Task: estimate the HSE06 on r2SCAN geometries result for the 102 O atoms in amorphous indium gallium zinc oxide with an atomic ratio of In:Ga:Zn = 4:1:1 (non-defective cell, melt-quench realization 5) (remark: such values missed their lab check; a learned potential made the glass).
Answer: mean size of the quadrupole coupling C_Q of ¹⁷O (over all) 3.31 MHz, mean size of the quadrupole coupling C_Q of ¹⁷O (over the 37 bonded to 3 metals) 4.82 MHz, mean size of the quadrupole coupling C_Q of ¹⁷O (over the 61 bonded to 4 metals) 2.50 MHz and mean size of the quadrupole coupling C_Q of ¹⁷O (over the 4 bonded to 5 metals) 1.74 MHz

Q: What does HSE06 on r2SCAN geometries give for the 90 O atoms in amorphous ternary oxide containing gallium and zinc in a mole ratio of 1 to 1 (non-defective cell, melt-quench realization 5) (remark: such values missed their lab check; a learned potential made the glass)?
A: The mean size of the quadrupole coupling C_Q of ¹⁷O (over all) is 4.51 MHz, the mean size of the quadrupole coupling C_Q of ¹⁷O (over the 63 bonded to 3 metals) is 5.10 MHz and the mean size of the quadrupole coupling C_Q of ¹⁷O (over the 27 bonded to 4 metals) is 3.12 MHz.

Q: What does DFT (r2SCAN) give for the 108 O atoms in non-crystalline In₂O₃ (non-defective cell, melt-quench realization 7) (remark: such values missed their lab check; a learned potential made the glass)?
A: The mean size of the quadrupole coupling C_Q of ¹⁷O (over all) is 3.17 MHz, the mean size of the quadrupole coupling C_Q of ¹⁷O (over the 44 bonded to 3 metals) is 4.47 MHz and the mean size of the quadrupole coupling C_Q of ¹⁷O (over the 64 bonded to 4 metals) is 2.27 MHz.

Task: estimate the r2SCAN with semicore states result for amorphous In-Ga oxide (In:Ga = 1:2) (defect-free) (remark: such values missed their lab check; a learned potential made the glass).
Answer: mean size of the quadrupole coupling C_Q of ¹⁷O (mean over 8 quenched samples) 4.51 MHz, mean size of the quadrupole coupling C_Q of ¹⁷O (lowest of 8 quenched samples) 4.31 MHz, mean size of the quadrupole coupling C_Q of ¹⁷O (highest of 8 quenched samples) 4.81 MHz, scatter (1σ) of the mean size of the quadrupole coupling C_Q of ¹⁷O (over 8 quenched samples) 0.17 MHz, mean size of the quadrupole coupling C_Q of ⁷¹Ga (mean over 8 quenched samples) 18.5 MHz and mean size of the quadrupole coupling C_Q of ⁷¹Ga (lowest of 8 quenched samples) 17.2 MHz